Computed values

According to PET-OMat-S (machine-learned potential), Ge3Hf3N8 [Pm] has an atomic volume of 14.8 Å³/atom.
At the PET-MAD-S 1.6 (machine-learned potential) level, In2Ga3N5 [R3m] shows an E_f of -0.37 eV per atom.
According to PBEsol+D3, wurtzite zinc(II) selenide (+2.4% (10-10) biaxial strain, out-of-plane dimension fixed) has a lowest zone-center optical phonon frequency (negative if imaginary) of 47.44 cm⁻¹.
At the WC level, V3S4 [P63/m] (-0.8% uniaxial strain along [11-20]) shows a mean density of states in a window of roughly ±0.4 eV centred on EF of 0.567 states/eV per atom.
According to GW (G₀W₀@PBE), wurtzite SiGe [P63mc] (uniaxially strained by -3% along [11-20]) has a theoretical band gap Eg of 0.57 eV. In experiments on Si0.5Ge0.5 (alloy, amorphous), the optical gap is 1.45 eV (film, hydrogenated a-Si,Ge:H, about 50 at.% Ge, glow discharge, Tauc plot).
According to DFT (PBE), CdZnTe2 [P3m1] has an atomic volume of 32.6 Å³/atom.
At the AM05 level, CdCl2 (cadmium(II) chloride) [Pbcn] (remark: doubtful: it includes the strain energy of another functional's geometry) shows a relative total energy (Pnnm phase taken as zero) of 4.89 meV/atom.
According to DFT (PBEsol), Na3LiI4 [P-43m] has an E_f of -1.34 eV per atom.